lead tin sulfide PbSnS₂ [R3̄m, rhombohedral], biaxially strained by +0.5% in the (0001) plane; PBEsol; lowest zone-center optical phonon frequency (negative if imaginary): 38.98 1/cm
AlN [R3m]; PBEsol; lowest zone-center optical phonon frequency (negative if imaginary): 136.5 1/cm; lattice thermal conductivity at 300 K, averaged over x, y and z: 206.7 W/m-K; 300 K lattice thermal conductivity (LTC) transverse to the c axis: 229.6 W/m-K; orientation-averaged phonon thermal conductivity at 300 K for isotopically pure material: 206.9 W/m-K; vs measured: AlN (2H, P63mc): thermal conductivity 2.85 W/(cm K); AlN (P63mc): thermal conductivity 180 W/(m K) (substrate ceramic)